Computed values

## YNi3Ga2 (Cmmm)
PET-OMat-S (machine-learned potential) results
lowest Γ-point phonon frequency excluding acoustic modes (imaginary reported as negative): 92.00 cm⁻¹

## LiOSY (P4/nmm)
PET-MAD-S 1.6+D3(BJ) (machine-learned potential) results
lowest Γ-point phonon frequency excluding acoustic modes (imaginary reported as negative): 70.75 cm⁻¹
isotropic average of the lattice thermal conductivity tensor at room temperature: 11.51 W/m·K
phonon thermal conductivity κph in the plane normal to c at room temperature: 14.80 W/m·K
lattice thermal conductivity parallel to c (300 K): 4.928 W/m·K
average lattice thermal conductivity of the isotopically pure crystal at room temperature: 11.83 W/m·K

## LaIrGa3 (I4mm)
GGA-PBEsol results
lowest Γ-point phonon frequency excluding acoustic modes (imaginary reported as negative): 60.24 cm⁻¹

## CdSTe₂Zn₂ (I4̄m2)
GGA-PBEsol results
lowest Γ-point phonon frequency excluding acoustic modes (imaginary reported as negative): 37.25 cm⁻¹

## AgAl₃Ti (P3m1)
EAM (force field) results
lowest Γ-point phonon frequency excluding acoustic modes (imaginary reported as negative): 67.57 cm⁻¹

## CsHfLi₂RbSe₄ (P2)
GGA-PBEsol results
lowest Γ-point phonon frequency excluding acoustic modes (imaginary reported as negative): 23.93 cm⁻¹

## ScTi₃ (Cmcm)
PET-OMat-S (machine-learned potential) results
lowest Γ-point phonon frequency excluding acoustic modes (imaginary reported as negative): 116.3 cm⁻¹

## 1T-tantalum ditelluride (P3̄m1)
LDA+SOC results
lowest Γ-point phonon frequency excluding acoustic modes (imaginary reported as negative): 115.6 cm⁻¹